Calculated properties

unsupported 7-cation-layer slab model of the (0001) surface of α-Al₂O₃ (corundum, R-3c), indexed on a 4.8 × 4.8 × 13.0 Å cell, 2×2 cell, bare, doped with 2 N for O and 1 O vacancy per 78 Å² cell, dopants in the outermost cation layer by one-shot HSE06 on r²SCAN+rVV10 orbitals and geometries (remark: not checked against measurements) => energy of solution of nitrogen from NH₃, releasing H₂O 3.962 eV per N